Formula, Symmetry, System, Functional, Remark, Result
OH-terminated amorphous Al2O3 (7.2 groups/nm²) bearing Ru(dmbd)(CO)2* formed from Ru(dmbd)(CO)3 by CO elimination, -, "reaction Ru(dmbd)(CO)2* + H2 → RuH(CO)2(dmbd·H)*, 1.11 nm² cell", rev-vdW-DF2//r²SCAN+rVV10, not checked against measurements; one patch of a glass that a learned potential made; the slab has a lower form, ΔE_rxn (separated reactants → adsorbed products) -0.05 eV
cleavage of CH2NH2* into CH2* and NH2* on δ-Ni2Si(100) terminated by Ni (axis convention b < a < c), -, -, rev-vdW-DF2, this method missed its lab check, forward activation barrier from the adsorbed reactant 1.17 eV
titanium nitride, Fm-3m, "(111) cleavage, cut between atomic planes 1.22 Å apart, with N outermost on one side and Ti on the other", r2SCAN meta-GGA, r2SCAN probably overstates the clean faces' magnetism, unrelaxed separation energy at an opening displacement of 1.05 Å 5.639 J m⁻²; unrelaxed separation energy at an opening displacement of 1.4 Å 7.394 J m⁻²; unrelaxed separation energy at an opening displacement of 1.9 Å 8.795 J m⁻²; unrelaxed separation energy at an opening displacement of 2.6 Å 9.703 J m⁻²; unrelaxed separation energy at an opening displacement of 3.6 Å 10.150 J m⁻²; rigid separation energy in the large-separation limit 10.546 J m⁻²
α-quartz silica, -, "F replacing O (F_O), charge -1, C1 symmetry, atom: the defect's F, with 1 Si as neighbours", PBEsol at r²SCAN's lattice, -, highest local vibrational mode (LVM) frequency with only this atom allowed to move 518 cm⁻¹
4H-silicon carbide, P63mc, "Fe replacing C (Fe_C), 4H polytype, quasi-cubic (k) C site, charge +2, 2 unpaired electrons, Fe relaxed off the site, no free-carrier scattering, 1e20 defects/cm³, averaged over directions", HSE06 (partly with r²SCAN force constants) + T-matrix and Boltzmann transport, "the same calculation in r2SCAN missed its lab check on dopants that give free carriers; the defect's scattering is probably a little low; leaves out scattering by the defect's spin or reorientation; may not be converged in the phonon mesh; from a small supercell, whose images affect the defect strongly", κL at 200 K 274 W/(m K); κL at 400 K 122 W/(m K); κL at 600 K 84.9 W/(m K)
gas-phase dissociative ionization e⁻ + Al(C5Me5)Me → AlMe + C5Me5⁺ + 2 e⁻, -, -, r²SCAN-D4//ωB97X-D3(BJ), not checked against measurements, 0 K thermochemical limit for the reaction 8.63 eV
one Ne atom on free-standing monolayer h-BN with a four-atom hole (one N and its three neighbours) whose 6 rim atoms are replaced by O, -, -, r²SCAN+rVV10, -, "vibrational zero-point correction to the saddle-point energy for permeation, measured from the free gas 0.025 eV"
InGaZnO4 quenched into the amorphous state at 3 K ps⁻¹, -, "O atom (bonded to 2 In and 2 Zn; 3.93 Å from the defect) at interstitial H (charge -1; as a hydroxyl; nearest metals Ga at 2.4 Å, In at 2.5 Å, In at 2.8 Å, In at 3.2 Å and Zn at 3.3 Å)", r2SCAN meta-GGA, "such values missed their lab check; a learned potential made the glass; it may ionize in a larger cell; metals trap two of the electrons, and in HSE06 such forms are almost never as stable as charge +1; includes a lasting rearrangement of the glass", ¹⁷O quadrupole coupling constant (C_Q) 2.00 MHz; quadrupolar asymmetry 0.62
an isolated pair of neutral Kr and Pt atoms, -, "lowest electronic state found, head-on collision, by centre-of-mass energy", scalar-relativistic LDA, not checked against measurements, minimum internuclear distance at a collision energy of 300 eV 0.941 Å; minimum internuclear distance at a collision energy of 1000 eV 0.700 Å; minimum internuclear distance at a collision energy of 3000 eV 0.514 Å
single Ta atom on free-standing ML 1H-WS2 with a pair of nearest-neighbour vacant S columns, -, "where it lands, in a periodic sheet of 77 atoms", r²SCAN+rVV10, -, highest occupied eigenvalue aligned to the electrostatic vacuum potential on the atom's side -4.93 eV; E_LUMO − E_vac (atom side) -4.53 eV
free-standing (001) slab of polar orthorhombic (Pca21) ZrO2 with 6 cation layers, -, "polar axis c, 1×2 cell, with 3 × (OH⁻ added on the positive face and H⁺ added on the negative face) per 53 Å² cell", r²SCAN+rVV10, not checked against measurements; sensitive to the arrangement of H; the k-mesh can miss a band edge, surface ionization energy at the positive end of the polarization 6.98 eV; ionization potential (IP) of the negative polar face 6.46 eV; EA (positive polar face) 2.87 eV; P− surface electron affinity 2.36 eV; computed energy band gap (counting any surface states) 4.11 eV
"cleavage of the N,N'-dimethylacetamidinate ligand from adsorbed AlH(Me-amd) on Al/Sc-terminated Al3Sc(111) (both fragments remaining adsorbed)", -, "Me-amd: N,N'-dimethylacetamidinate", RPBE//rev-vdW-DF2, DFT didn't follow the whole path, forward activation barrier from the adsorbed reactant 1.01 eV
"Si0.5Ge0.5(100)-(2×1), with one Cl on each dimer atom", -, "etch step (*Si)2(*SiCl)GeCl + HCl(g) → (*Si)2GeCl2 + *SiHCl (HCl breaking the Ge-Si dimer bond), at a site where one Ge atom starts bonded to Cl at 2.16, Si at 2.40, Si at 2.41, Si at 2.46 Å, 1.22 nm² cell", rev-vdW-DF2//r²SCAN+rVV10, r2SCAN+rVV10 missed its lab check on barriers; one random arrangement of the alloy, "reaction barrier with respect to the adsorbed reactant 1.57 eV; transition state energy with respect to the separated reactants 1.42 eV; reverse activation barrier, Ea,rev 1.18 eV; effective activation energy Ea,eff (largest uphill climb from any state to a later one) 1.57 eV"
Si_Hf in the W(110)/m-HfO2(010)/W(110) stack, -, "2.8 Å from the electrode's outer plane at interface 1, at a site bonded to 5 O, 9.4×10¹³ per cm²", DFT (PBEsol), one site in one model; includes another atom's leaving its site, ΔN_Bader of the electrode due to the defect (positive for electrons gained) -0.60; QTAIM atomic charge of Si 2.20 e
otherwise H-terminated Si(001)-(2×1), -, "reaction Cl* + H* → HCl(g) (recombinative desorption; both atoms leave one Si atom) with both atoms from the first of two neighbouring top atoms that aren't dimerised (SiH-Cl and GeH-H), 2.36 nm² cell", transition-state theory on HSE06-D3(BJ)//r²SCAN+rVV10, r2SCAN+rVV10 missed its lab check on barriers, "decadic logarithm of the kinetic constant for passing over the barrier, k in s⁻¹, at 400 °C -5.7; decadic logarithm of the kinetic constant for passing over the barrier, k in s⁻¹, at 600 °C -1.2; decadic logarithm of the kinetic constant for passing over the barrier, k in s⁻¹, at 800 °C 1.6; decadic logarithm of the kinetic constant for passing over the barrier, k in s⁻¹, at 1000 °C 3.6"
clean NiSi(010) slab (Miller indices referred to the Pnma cell with b shortest), -, "C atom (bonded to H and 2 C, and to Ni of the surface; one of 2 alike) of intact adsorbed MgCp2, coverage 0.89 per nm²", r²SCAN on r²SCAN+rVV10 geometries, "the thin slab distorts; the surface is metastable, as it has a lower form; partly dissociated, with a bond stretched by over 18%; at best metastable, as a reacted form is lower", "ground-state Bader charge of C -0.07 e; C Bader charge (core-hole state, incl. hole charge) -1.24 e; Bader electrons gained by the adsorbate upon core-hole creation (overestimates the charge transfer) 0.75; full span of initial-state C 1s XPS shifts within the set of like atoms (highest − lowest) 0.19 eV"